Computed values

TM gives La2HfZrO7 (space group Cm) an enthalpy of mixing ΔH_mix from the C2/m end members La2Zr2O7 and La2Hf2O7 of -0.032 meV per atom.